First-principles data

Formula	Symmetry	System	Theory	Remark	Result
Ge2H8N2	P21/c, #14	-	r2SCAN+D3(BJ)	doubtful	directionally averaged hole effective mass (harmonic mean) 2.892 m_0
Ga2S2Te	I41md, #109	-0.5% uniaxial deformation along [100]	r2SCAN	doubtful	directionally averaged hole effective mass (harmonic mean) 1.683 m_0
BeCd5Te6	P3m1, #156	biaxial ε∥ = -2.4%, (11-20) plane	PBEsol	-	directionally averaged hole effective mass (harmonic mean) 0.231 m_0; ΔE vs. the undeformed cell 7.919 meV/atom; mean in-plane stress σ∥ (positive = tensile) -1.546 GPa
CaSeO4	I41/a	-	r2SCAN	-	directionally averaged hole effective mass (harmonic mean) 6.051 m_0
YTaN2O	P4mm, #99	5 GPa	TASK	-	directionally averaged hole effective mass (harmonic mean) 0.466 m_0
Sc2SeO5	Aem2, #39	-	rVV10	doubtful	directionally averaged hole effective mass (harmonic mean) 2.241 m_0
hexagonal SrNiO3	-	-3% uniaxial deformation along [1-100]	HISS	doubtful	directionally averaged hole effective mass (harmonic mean) 1.603 m_0
C24H20Si	P-421c, #114	-	r2SCAN+D3(BJ)	-	directionally averaged hole effective mass (harmonic mean) 2.661 m_0
Mg2SnZnO4	P2/m, #10	-	SCAN	doubtful	directionally averaged hole effective mass (harmonic mean) 0.848 m_0
Al4ZrGeS10	Amm2, #38	biaxial ε∥ = +0.5%, (100) plane	PBEsol	-	directionally averaged hole effective mass (harmonic mean) 0.512 m_0; ΔE vs. the undeformed cell 0.346 meV/atom; mean in-plane stress σ∥ (positive = tensile) 0.636 GPa
Ca2GeSe4	P21/m, #11	-	PBEsol	-	directionally averaged hole effective mass (harmonic mean) 0.388 m_0
As2O3	P63mc, #186	-	PBEsol	-	directionally averaged hole effective mass (harmonic mean) 2.274 m_0